First-principles data

| crystal | system | functional | remark | stable charge with the Fermi level at the VBM of 3C-SiC [e] | stable charge with the Fermi level at the CBM of 3C-SiC [e] |
|---|---|---|---|---|---|
| O dangling bond (backed by one Si) near the interface of SiO2 on 3C-SiC(001) | 3.6 Å into the amorphous SiO2 from interface 1 | DFT (r2SCAN) | one site in one model; shallow levels aren't counted; its depth differs with its charge | 0.00 | -1 |